When O vacancy in amorphous In–Ga–Zn–O with a cation ratio In:Ga:Zn of 5:1:3 (168-atom cell, configuration 2) is calculated with HSE06 (relaxed in HSE06) (remark: a learned potential made the glass; not checked against measurements; corrected for the glass's own relaxation), the activation energy for long-range migration out of the deepest trap site, charge +2 is 1.55 eV. We ran HISS on O vacancy in amorphous In–Ga–Zn–O with a cation ratio In:Ga:Zn of 4:1:1 (174-atom cell, configuration 3) (remark: a learned potential made the glass; not checked against measurements) and found that its activation energy for long-range migration out of the deepest trap site, charge +2 is 1.39 eV. When interstitial H in amorphous In-Hf-Zn oxide (In:Hf:Zn = 3:1:2) (145-atom sample no. 1) is calculated with DD-PBE0 (remark: a learned potential made the glass; the activation energy is too high, to judge by measurements on In-Ga-Zn oxides), the activation energy for long-range migration out of the deepest trap site, charge +1 is 1.16 eV. When hydrogen interstitial (H_i) in amorphous In-Ti oxide with In:Ti = 5:1 (155-atom cell, configuration 5) is calculated with HISS (remark: a learned potential made the glass; the activation energy is too high, to judge by measurements on In-Ga-Zn oxides), the activation energy for long-range migration out of the deepest trap site, charge +1 is 1.37 eV.